Calculated properties

1. HF adsorbed on fluorinated bixbyite In2O3(111), with 3.4 bridging F per nm², coverage 0.56 per nm², intact: r2SCAN+rVV10 (remark: partly dissociated, with a bond stretched by over 18%; at best metastable, as a reacted form is lower in r2SCAN+rVV10; a bond of the surface opens) energy cost of deforming the surface to its adsorbed geometry 0.95 eV, molecular deformation energy on adsorption 1.11 eV, interaction energy of the strained adsorbate and surface in the distortion/interaction analysis -3.22 eV, nonlocal vdW term of the adsorption energy -0.09 eV, ΔE_ZPE on adsorption 0.05 eV, maximum adsorbate vibrational wavenumber (harmonic approximation) 1620 cm^-1
2. Se(SiMe3)2 adsorbed on bare Cu(111), coverage 0.67 per nm², intact: r2SCAN+rVV10 (remark: at best metastable, as a reacted form is lower in r2SCAN+rVV10) energy cost of deforming the surface to its adsorbed geometry 0.07 eV, molecular deformation energy on adsorption 0.10 eV, interaction energy of the strained adsorbate and surface in the distortion/interaction analysis -1.40 eV, nonlocal vdW term of the adsorption energy -0.71 eV
3. atomic F adsorbed on α-cristobalite SiO2(101) with 4.9 Si-H per nm², coverage 0.61 per nm²: r2SCAN+rVV10 (remark: at best metastable, as a reacted form is lower in r2SCAN+rVV10; a bond of the surface opens) energy cost of deforming the surface to its adsorbed geometry 6.45 eV, interaction energy of the strained adsorbate and surface in the distortion/interaction analysis -7.39 eV, nonlocal vdW term of the adsorption energy -0.01 eV, ΔE_ZPE on adsorption 0.07 eV, maximum adsorbate vibrational wavenumber (harmonic approximation) 909 cm^-1
4. SiHMe3 adsorbed on fluorinated α-Al2O3(0001), with 15.3 bridging F per nm², coverage 0.73 per nm², intact: r2SCAN+rVV10 energy cost of deforming the surface to its adsorbed geometry 0.00 eV, molecular deformation energy on adsorption 0.00 eV, interaction energy of the strained adsorbate and surface in the distortion/interaction analysis -0.27 eV, nonlocal vdW term of the adsorption energy -0.22 eV
5. AlEt3 adsorbed on bare Pt(111), coverage 0.94 per nm², intact: r2SCAN+rVV10 (remark: at best metastable, as a reacted form is lower in r2SCAN+rVV10) energy cost of deforming the surface to its adsorbed geometry 0.03 eV, molecular deformation energy on adsorption 0.49 eV, interaction energy of the strained adsorbate and surface in the distortion/interaction analysis -2.15 eV, nonlocal vdW term of the adsorption energy -0.84 eV
6. Hf(NEtMe)4 adsorbed on bare Co(0001), coverage 0.68 per nm², intact: r2SCAN+rVV10 energy cost of deforming the surface to its adsorbed geometry 0.51 eV, molecular deformation energy on adsorption 1.07 eV, interaction energy of the strained adsorbate and surface in the distortion/interaction analysis -4.11 eV, nonlocal vdW term of the adsorption energy -1.43 eV
7. C₂H₆ on the Ge(100)-(2×1):Cl surface, one Cl on every dimer atom, coverage 0.78 per nm², intact: r2SCAN+rVV10 energy cost of deforming the surface to its adsorbed geometry 0.00 eV, molecular deformation energy on adsorption 0.00 eV, interaction energy of the strained adsorbate and surface in the distortion/interaction analysis -0.17 eV, nonlocal vdW term of the adsorption energy -0.11 eV
8. Hf(MeCp)2Me(OMe) adsorbed on W(110), with half a layer of O in threefold hollows (2×1), coverage 0.59 per nm², intact: r2SCAN+rVV10 (remark: at best metastable, as a reacted form is lower in r2SCAN+rVV10) energy cost of deforming the surface to its adsorbed geometry 0.15 eV, molecular deformation energy on adsorption 1.42 eV, interaction energy of the strained adsorbate and surface in the distortion/interaction analysis -3.18 eV, nonlocal vdW term of the adsorption energy -0.94 eV
9. W(NtBu)2(NMe2)2 adsorbed on Si(100)-(2×1), with one Cl on each dimer atom, coverage 0.42 per nm², intact: r2SCAN+rVV10 (remark: the gap nearly closes, so it's sensitive to the cell and method) energy cost of deforming the surface to its adsorbed geometry 0.00 eV, molecular deformation energy on adsorption 0.03 eV, interaction energy of the strained adsorbate and surface in the distortion/interaction analysis -0.64 eV, nonlocal vdW term of the adsorption energy -0.50 eV
10. MeOH adsorbed on hydroxylated wurtzite ZnO(0001), with 5.6 bridging OH per nm², coverage 0.92 per nm², intact: r2SCAN+rVV10 (remark: the slab has an unscreened polarization field; a bond of the surface opens) energy cost of deforming the surface to its adsorbed geometry 0.49 eV, molecular deformation energy on adsorption 0.24 eV, interaction energy of the strained adsorbate and surface in the distortion/interaction analysis -2.04 eV, nonlocal vdW term of the adsorption energy -0.18 eV, ΔE_ZPE on adsorption 0.02 eV, maximum adsorbate vibrational wavenumber (harmonic approximation) 3062 cm^-1
11. Ru(EtCp)2 adsorbed on bare monoclinic ZrO2(-111), coverage 0.75 per nm², intact: r2SCAN+rVV10 energy cost of deforming the surface to its adsorbed geometry 0.15 eV, molecular deformation energy on adsorption 0.10 eV, interaction energy of the strained adsorbate and surface in the distortion/interaction analysis -1.47 eV, nonlocal vdW term of the adsorption energy -0.72 eV
12. Ta(NMe2)5 adsorbed on a free sheet of graphene, coverage 0.77 per nm², intact: r2SCAN+rVV10 energy cost of deforming the surface to its adsorbed geometry 0.00 eV, molecular deformation energy on adsorption 0.02 eV, interaction energy of the strained adsorbate and surface in the distortion/interaction analysis -0.73 eV, nonlocal vdW term of the adsorption energy -0.55 eV
13. SnCl4 adsorbed on amorphous HfO2 with 6.7 OH per nm², coverage 0.84 per nm², intact: r2SCAN+rVV10 (remark: one small patch, and a learned potential made the glass) energy cost of deforming the surface to its adsorbed geometry 1.56 eV, molecular deformation energy on adsorption 1.57 eV, interaction energy of the strained adsorbate and surface in the distortion/interaction analysis -5.37 eV, nonlocal vdW term of the adsorption energy -0.52 eV, ΔE_ZPE on adsorption 0.03 eV, maximum adsorbate vibrational wavenumber (harmonic approximation) 351 cm^-1
14. ZrCl₄ on the bare CoSi₂(111) surface, terminated by a complete Si-Co-Si trilayer, coverage 0.91 per nm², intact: r2SCAN+rVV10 (remark: at best metastable, as a reacted form is lower in r2SCAN+rVV10) energy cost of deforming the surface to its adsorbed geometry 0.23 eV, molecular deformation energy on adsorption 2.00 eV, interaction energy of the strained adsorbate and surface in the distortion/interaction analysis -3.49 eV, nonlocal vdW term of the adsorption energy -0.59 eV, ΔE_ZPE on adsorption 0.01 eV, maximum adsorbate vibrational wavenumber (harmonic approximation) 393 cm^-1
15. Hf(OEt)4 adsorbed on TiN(111), with a full layer of O in the places of the next N, and H on one O in three, coverage 0.62 per nm², intact: r2SCAN+rVV10 (remark: an idealized termination; at best metastable, as a reacted form is lower in r2SCAN+rVV10) energy cost of deforming the surface to its adsorbed geometry 0.90 eV, molecular deformation energy on adsorption 1.08 eV, interaction energy of the strained adsorbate and surface in the distortion/interaction analysis -4.61 eV, nonlocal vdW term of the adsorption energy -0.87 eV
16. HNMe2 adsorbed on 4H-SiC(0001), with one OH on each top Si atom, coverage 1.02 per nm², intact: r2SCAN+rVV10 (remark: an idealized termination) energy cost of deforming the surface to its adsorbed geometry 0.48 eV, molecular deformation energy on adsorption 0.01 eV, interaction energy of the strained adsorbate and surface in the distortion/interaction analysis -1.14 eV, nonlocal vdW term of the adsorption energy -0.23 eV